DFT results

We ran r2SCAN on a neutral Ag vacancy (V_Ag) (next to 9 Ag and 3 Cu) in Ag₂Cu₃Al₂ in R3m (28-site supercell) and found that its largest host-atom relaxation distance is 0.047 Å.
When a neutral Ga interstitial in GaAl2P2Sb in Cm (54-atom cell) is calculated with r2SCAN, the largest host-atom relaxation distance is 0.162 Å.
When neutral F at an interstitial site (Fᵢ) in LaSc₂BiO₆ in Pmm2 (30-site supercell) is calculated with HSE06, the largest host-atom relaxation distance is 0.857 Å.
We ran r2SCAN on neutral H at an interstitial site (Hᵢ) in BaPdN in P4₂/mmc (24-site supercell) and found that its largest host-atom relaxation distance is 0.187 Å.